## one Re atom adsorbed on bare NiSi(010) (Pnma, b < a and b < c)
r2SCAN+rVV10 results
remark: this method missed its lab check on metal adatoms; probably depends on the cell's size; the thin slab distorts; the surface is metastable, as it has a lower form
adsorption energy from the free atom (negative if bound): -7.009 eV

## amorphous GeS2, one NH3 molecule, at one cell's bottleneck, in a ring of 11 Ge and 11 S atoms, centred 2.4 Å from the nearest atom of the undisturbed glass, closest contact H to S 2.24 Å
r2SCAN on r2SCAN+rVV10 geometries results
remark: not checked against measurements; a learned potential made the glass; the barrier is only a lower bound for its path; a lower path may be missing
barrier to permeation (highest point of the easiest path through the glass, relative to the free gas): 0.61 eV
barrier to diffusion (highest point of the easiest path through the glass, relative to the lowest site): 2.35 eV

## La$_2$O$_3$(0001) (hexagonal, hydroxylated, 10.0 OH/nm²), F atom (in ClF, which has no bond to the surface; bonded to Cl) of reacted ClF3 (split into ClF2 (on La) and F (on La)), 0.83 nm⁻² coverage
r2SCAN ΔSCF on r2SCAN+rVV10 geometries results
remark: its lab check passed, but had no case like this; one of several forms of this termination; the surface is metastable, as it has a lower form; other products may be lower; a little less sure, as it converged slowly
core-level F 1s binding energy (from the vacuum level of the adsorbate-free surface, calibrated to one measured line): 688.62 eV

## rutile (TiO$_2$), vanadium at the Ti position, total magnetic moment 0 μB for q = +1 and 1 μB for q = 0
HISS + one-dimensional multiphonon theory with HSE06 coupling results
remark: depends on the cell's size; the host also self-traps holes; other routes probably dominate; depends on where the coupling is taken; such values missed their lab check badly, and real capture can be far faster
direct multiphonon capture cross-section at 300 K (hole capture at charge 0): 9.2e-17 cm²

## gaseous Ni(CO)2(CNMe), name: dicarbonyl(methyl isocyanide)nickel
binary-encounter-Bethe (BEB) theory on G0W0 levels//ωB97X-D3(BJ) results
remark: not checked against measurements
total electron-impact ionization cross section at 50 eV: 15.5 Å²
total electron-impact ionization cross section at 70 eV: 17.1 Å²
total electron-impact ionization cross section at 100 eV: 17.5 Å²
total electron-impact ionization cross section at 200 eV: 15.3 Å²
total electron-impact ionization cross section at 500 eV: 9.94 Å²
total electron-impact ionization cross section at 1000 eV: 6.32 Å²

## amorphous oxide of In and Zn in the atomic ratio 1:2, O atom (neighbours Zn at 1.87 Å (which has 3 O), Zn at 1.99 Å (4 O), Zn at 2.00 Å (4 O), Zn at 2.03 Å (4 O); 2.8 Å from the defect) at an O vacancy (charge +2; the missing O was bonded to 1 In and 3 Zn; nearest metals Zn at 1.6 Å, Zn at 2.2 Å, Zn at 2.2 Å, In at 3.2 Å and In at 3.3 Å), broadened by 1 eV, energy scale aligned to the experimental peak of ZnO
r2SCAN with half a core hole results
remark: not checked against measurements; a learned potential made the glass; includes a lasting rearrangement of the glass
peak cross-section of the O K-edge absorption (1st of 3 peaks): 1.04 Mb
peak cross-section of the O K-edge absorption (2nd of 3 peaks): 1.16 Mb
peak cross-section of the O K-edge absorption (3rd of 3 peaks): 0.51 Mb

## Si(100)-(2×1), with one H on each dimer atom, reaction Si-H* + CoCp(CO)2 → Si-Co(CO)2* + CpH (ligand exchange on a hydrogen-ended surface), 1.18 nm² cell
r2SCAN+rVV10 results
remark: not checked against measurements; the saddle covers only part of the step
activation barrier (from the adsorbed state): 1.32 eV
transition-state energy (relative to the separated reactants): 0.90 eV
reverse barrier (from the adsorbed products): 1.61 eV
overall barrier (largest rise from any state to a later one, desorption included): 1.32 eV

## lanthanum and yttrium co-doped monoclinic Hf$_{0.5}$Zr$_{0.5}$O$_2$ (P21/c) on 6.25% and 6.25% of cation sites respectively, with 3.12% of O sites vacant for charge compensation, zero stress, one Hf$_{14}$Zr$_{14}$La$_2$Y$_2$O$_{62}$ special quasirandom structure (SQS)
PBEsol results
remark: not checked against measurements
mean optical permittivity: 5.03

## reaction Al(CH3)3* → Al(CH3)2* + CH3* on Al-terminated θ-CuAl2(001) precovered with 3.8 (Cp) per nm², surface cell area 1.83 nm²
optB88-vdW//rev-vdW-DF2 results
remark: this method puts whole depositions too far uphill; the surface itself rearranges; an adsorbed state may be short-lived; the search may have missed a lower arrangement of the layer
reaction energy (each species adsorbed separately): 1.10 eV

## amorphous In-Ga-Zn oxide (In:Ga:Zn = 1:3:6), Ga atom (neighbours O at 1.87, 1.89, 1.93, 1.99 and 2.01 Å; nearest metal Zn at 2.80 Å; 3.84 Å from the defect) at an O vacancy holding one H (charge 0; as H on metal; the missing O was bonded to 2 Ga and 1 Zn; nearest metals Ga at 1.7 Å, Zn at 2.0 Å, Ga at 2.3 Å, Zn at 3.2 Å and Ga at 3.3 Å)
HSE06 on r2SCAN geometries results
remark: not checked against measurements; a learned potential made the glass; this method's Ga and In couplings were 30 to 70% too small in two measured radicals; the isotropic part lacks core polarization; this form is never the stable one in HSE06
isotropic ⁶⁹Ga hyperfine coupling: 70.0 MHz
principal ⁶⁹Ga hyperfine value (smallest in size): 66.6 MHz
principal ⁶⁹Ga hyperfine value (middle in size): 66.9 MHz
principal ⁶⁹Ga hyperfine value (largest in size): 76.6 MHz

## CoSi2 (space group Fm-3m), randomly placed Cu atoms on Co sites, 5.8 per 100 lattice sites, or 17% of the Co sites
LDA on PBEsol geometries results
density of states at the Fermi level: 0.24 states/(eV atom)

## wurtzite AlN, vanadium at the Al position, total magnetic moment 0 μB for q = +2 and 1 μB for q = +1
r2SCAN results
remark: this method missed its lab check
transition level above valence band (+2/+1): 1.17 eV
transition level below conduction band (+2/+1): 3.74 eV

## monoclinic ZrO2 (space group P21/c), Ir on Zr's site, net spin 0 μB at charge -1 and 1 μB at charge -2
r2SCAN results
remark: a lower electronic state was found; one charge is never the lowest (negative U); one vibration describes it poorly; the carrier changes its orbital on the way; the host also self-traps holes; from an extrapolated curve; such barriers missed their lab check, and real ones can be far lower
Marcus capture barrier (hole capture at charge -2): 0.19 eV

## RuAl (space group Pm-3m), adsorbed atomic Cl on the (110) surface, unreconstructed, with the step along [1-11], on the vicinal (5 4 -1) surface with terraces 10.9 Å wide, one Cl per 10.3 Å of step, with Cl at the step, bonded to 1 Ru of the step's foot, 1 Ru of the terrace and 1 Ru of the step's edge
RPBE on rescaled PBEsol geometries results
remark: not checked against measurements
energy relative to its best terrace site: 0.03 eV

## gaseous Sc(SMe)3, name: tris(methanethiolato)scandium
binary-encounter-Bethe (BEB) theory on Hartree-Fock orbitals with an ωB97M-V threshold results
remark: not checked against measurements
electron-impact ionization rate coefficient (Maxwellian electrons, kT = 2 eV): 1.3e-15 m³/s
electron-impact ionization rate coefficient (Maxwellian electrons, kT = 3 eV): 8.3e-15 m³/s
electron-impact ionization rate coefficient (Maxwellian electrons, kT = 5 eV): 4.4e-14 m³/s
electron-impact ionization rate coefficient (Maxwellian electrons, kT = 10 eV): 2e-13 m³/s

## alpha-quartz SiO$_2$, S–C defect pair (SO–CO), charge +1, spin 1/2, about C1 symmetry, nucleus: C with 1 S at 1.76 Å and 2 Si at 1.86 Å, part of the defect and with the most spin
DD-PBE0 on HSE06 geometries results
isotropic ¹³C hyperfine coupling a: 97.0 MHz
axial ¹³C hyperfine coupling b (A∥ = a + 2b): 69.7 MHz
net spin on the atom (in its Voronoi cell): 0.766 electrons

## gas-phase insertion pathway from ScBr$_3$ + SiF$_2$ to Sc(SiBrF$_2$)Br$_2$
ωB97X-D3(BJ) results
remark: a species has a lower isomer; the bond is only partly broken in the product
reaction entropy at 298 K and 1 bar: -156.4 J/(mol K)
zero-point contribution to the reaction enthalpy: 5.8 kJ/mol

## In on Si's site with added H near the interface of pseudomorphic Si0.75Ge0.25 on Si(001), located in Si$_{0.75}$Ge$_{0.25}$, interface 1 at a distance of 3.4 Å
r2SCAN results
remark: one site in one model; not checked against measurements
passivation reaction energy (negative if exothermic) exchanging atoms with H2 molecules (Fermi level at mid-gap of Si0.75Ge0.25): 0.59 eV

## OSG (SiCOH) with one methyl group per Si atom (modeled as Si$_{22}$C$_{22}$O$_{33}$H$_{66}$), one Kr atom, lowest-energy site in one cell, centered 2.64 Å from the nearest atom of the pristine glass, shortest contact Kr–H 2.80 Å
r2SCAN on r2SCAN+rVV10 geometries results
remark: not checked against measurements; the glass is a bond-switching model
solution energy (from the free gas, negative if bound): 0.02 eV

## Sc-doped Ir(100) (one substitutional Sc in the topmost layer)
rev-vdW-DF2 results
remark: this method missed its lab check on pure metals; the real surface reconstructs, unlike this one
substitution energy (Sc taken from solid Sc, Ir returned to solid Ir): -3.02 eV
segregation energy (from the like site 3.8 Å deep, negative if this site is favored): -1.06 eV

## Mo(C$_6$H$_6$)$_2$* dissociation into Mo(C$_6$H$_6$)* and C$_6$H$_6$* on Mo(321) with 10.8 preadsorbed NH per nm², surface cell area 1.67 nm²
optB88-vdW//rev-vdW-DF2 results
remark: the same calculation in rev-vdW-DF2 missed its lab check on clean surfaces' barriers; an adsorbed state may be short-lived; it may split as it lands; a lower path may have been missed
activation barrier from the adsorbed reactant: 1.07 eV

## one Y atom on suspended single-layer 1H-MoSe$_2$ with a vacancy cluster of one Mo plus its six nearest-neighbour Se atoms, where the adatom comes to rest
r2SCAN+rVV10 results
Bader charge of Y: 1.79 e
Hirshfeld moment of Y: 0.12 μB
net spin moment: 3 μB
shortest Y-Se distance: 2.92 Å
shortest Y-Mo distance: 3.35 Å

## cadmoselite (CdSe), Pt at the Cd position (PtCd)
r2SCAN+rVV10 with HSE06 band edges results
highest stable charge: 1 e
lowest stable charge: -1 e

## β-Ga$_2$O$_3$, vacancy–Sn defect pair (VO–SnGa), mean bond lengths 1.84 Å to the 4 O neighbours of the Ga site and 1.91 Å to the 3 Ga neighbours of the O site, net magnetization 1 μB at charge +2 and 0 μB at charge +1, metastable configuration of charge +2
r2SCAN results
remark: one charge is never the lowest (negative U); the pair isn't bound at some charges; such barriers missed their lab check, and real ones can be far lower
classical capture barrier from the configuration-coordinate curves (electron capture at charge +2): 0.85 eV
Marcus capture barrier (electron capture at charge +2): 1.00 eV

## W(CH$_2$)(CH$_3$)$_5$* → W(CH$_3$)$_5$* + CH$_2$* on W(110)
r2SCAN+rVV10//rev-vdW-DF2 results
remark: this method puts whole depositions too far uphill
reaction energy (each species adsorbed separately): -1.58 eV

## C (space group Fd$\bar{3}$m), Mg–vacancy pair (VC–MgC), charge +1, spin 3/2, about C2h symmetry, nucleus: C with 4 C at 1.49 to 1.55 Å, 1.49 Å from the atom with the most spin, mean of 2 alike
HSE06 results
remark: a state with opposed spins is lower; the ground state is unsure
isotropic ¹³C hyperfine coupling a: -6.02 MHz
axial ¹³C hyperfine coupling b (A∥ = a + 2b): 0.56 MHz
net spin on the atom (in its Voronoi cell): -0.004 electrons
net s spin on the atom (in its PAW sphere): -0.003 electrons
net p spin on the atom (in its PAW sphere): -0.009 electrons

## Al(CH$_3$CH(CH$_2$)CH$_3$)2(CH$_2$CHCH$_2$)* → Al(CH$_3$CH(CH$_2$)CH$_3$)(CH$_2$CHCH$_2$)* + CH$_3$CH(CH$_2$)CH$_3$* on the Al-terminated Ni$_2$Al$_3$(10$\bar{1}$1) surface
rev-vdW-DF2 results
remark: this method puts whole depositions too far uphill
reaction energy (each species adsorbed separately): -0.54 eV

## Ta$_2$N (space group P$\bar{3}$1m), Sb at the Ta position (SbTa), rich limits from the elemental reference phases or the onset of spontaneous vacancy formation, neglecting secondary compound phases
RPBE on r2SCAN geometries results
remark: not checked against measurements
solution energy (Ta-rich, Sb from bulk Sb): 4.25 eV
solution energy (N-rich, Sb from bulk Sb): 3.07 eV

## O interstitial in amorphous In$_2$O$_3$, at a site where it sits at charge 0 as a peroxide ion, one O bonded to In at 2.17, 2.46 and 2.46 Å, the other O to In at 2.12 and 2.22 Å, E$_F$ at the CBM, referenced to ½O$_2$
DD-PBE0 results
remark: a learned potential made the glass; not checked against measurements, and a related check on crystals missed; one site in one model; may include the glass's own relaxation
formation energy (charge -2): -1.09 eV

## gaseous In(OH)(Me-amd)2, name: bis(N,N'-dimethylacetamidinato)(hydroxo)indium
G0W0@ωB97X-D3(BJ)//ωB97X-D3(BJ) results
remark: not checked against measurements
binding energy of occupied level 14 (counted from the highest, with levels of like energy grouped): 16.1 eV
binding energy of occupied level 15 (counted from the highest, with levels of like energy grouped): 16.2 eV
binding energy of occupied level 16 (counted from the highest, with levels of like energy grouped): 17.2 eV
binding energy of occupied level 17 (counted from the highest, with levels of like energy grouped): 21.0 eV
binding energy of occupied level 18 (counted from the highest, with levels of like energy grouped): 22.5 eV
binding energy of occupied level 19 (counted from the highest, with levels of like energy grouped): 23.0 eV

## zinc-blende ZnS (space group F-43m), interstitial Cl, with the pure elements as reservoirs
rev-vdW-DF2 with HSE06 band edges results
remark: a lower state may be missing; not checked against measurements
formation energy with Fermi level in mid gap: 2.31 eV
most stable charge with Fermi level in mid gap: 1 e

## NiSi$_2$ (space group Fm$\bar{3}$m), Y impurity, rich limits from the elemental reference phases or the onset of spontaneous vacancy formation, neglecting secondary compound phases
PBEsol on r2SCAN geometries results
remark: the same calculation in r2SCAN missed its lab check; this route is in doubt
equilibrium activation energy of diffusion by Ni vacancies, from its most stable site (Ni-rich): 7.30 eV
equilibrium activation energy of diffusion by Ni vacancies, from its most stable site (Si-rich): 3.91 eV